Task: estimate the MACE-MPA-0+D3(BJ) (machine-learned potential) result for ordered In0.5Al0.5Sb in P-4m2, no. 115 (under 2 GPa pressure).
Answer: lowest zone-center optical phonon frequency (negative if imaginary) 45.72 cm⁻¹

Task: estimate the GGA-PBE result for Sn3HfO8 (tin hafnium oxide) in R-3, no. 148.
Answer: lowest zone-center optical phonon frequency (negative if imaginary) -117.6 cm⁻¹